Computed values

wurtzite GaN in P63mc, interstitial F by r2SCAN with HSE06 band edges (remark: a lower state may be missing) => highest stable charge 1 e, lowest stable charge -1 e
GeSi3 in P-4m2, substitutional Y impurity at the Ge site (Y_Ge), ordered alloy by HSE06 (remark: a further charge may be stable; this method missed its lab check) => highest stable charge 0.00 e, lowest stable charge -1 e
HfO4Zr in P2_1, substitutional W impurity at the Zr site (W_Zr), ordered alloy by r2SCAN with HSE06 band edges => highest stable charge 2 e
dysprosium oxide (Dy₂O₃) in Ia-3, germanium-for-dysprosium substitution, 8a site, CN = 6 (O), d_avg = 2.28 Å by HSE06 (remark: this method missed its lab check) => highest stable charge 1 e, lowest stable charge -1 e
zinc-blende BP, Cr in an interstitial position (Cr_i) by HSE06 (remark: a lower state may be missing; a charge may not be stable; this method missed its lab check) => highest stable charge 2 e
S3SeZn4 in P-43m, substitutional Sb impurity at the Se site (Sb_Se), ordered alloy by HSE06 (remark: a further charge may be stable; a charge may not be stable; not checked against measurements) => highest stable charge 5 e
zircon-type O4SiZr, substitutional In impurity at the Zr site (In_Zr) by DD-RSH-CAM (remark: a lower state may be missing; the carriers may be the host's own; a charge may not be stable; a further charge may be stable; this method missed its lab check) => highest stable charge 1 e
Al7InN8 in Cm, substitutional Be impurity at the In site (Be_In), ordered alloy by r2SCAN with HSE06 band edges (remark: a further charge may be stable; this method missed its lab check) => highest stable charge 0.00 e, lowest stable charge -1 e
ferroelectric orthorhombic O2Zr, Mg in an interstitial position (Mg_i) by HSE06 (remark: the carriers may be the host's own; a lower state may be missing; a further charge may be stable; this method missed its lab check) => highest stable charge 2 e, lowest stable charge 0.00 e
Al7GaN8 in Cm, Ni in an interstitial position (Ni_i), ordered alloy by HSE06 (remark: a lower state may be missing; a further charge may be stable; this method missed its lab check) => highest stable charge 2 e
3C-SiC in F-43m, Zn on Si's site by DD-RSH-CAM (remark: a charge may not be stable) => highest stable charge 1 e, lowest stable charge -2 e
α-quartz GeO2, H in an interstitial position (H_i) by DD-RSH-CAM (remark: not checked against measurements) => highest stable charge 1 e, lowest stable charge -1 e
rhombohedral MoS2, substitutional Si impurity at the S site (Si_S), 3a site, CN = 3 (Mo), d_avg = 2.40 Å by HSE06 (remark: a lower state may be missing; a further charge may be stable) => highest stable charge 0.00 e
HfO2 in Pca2_1, substitutional Sc impurity at the Hf site (Sc_Hf) by DD-RSH-CAM (remark: this method missed its lab check) => highest stable charge 1 e, lowest stable charge -1 e
zinc-blende CdS, substitutional Si impurity at the S site (Si_S) by r2SCAN with HSE06 band edges (remark: a further charge may be stable) => highest stable charge 4 e, lowest stable charge -1 e
2H-S2W in P6_3/mmc, Al in an interstitial position (Al_i) by DD-RSH-CAM (remark: a lower state may be missing; a further charge may be stable; this method missed its lab check) => highest stable charge 2 e, lowest stable charge 0.00 e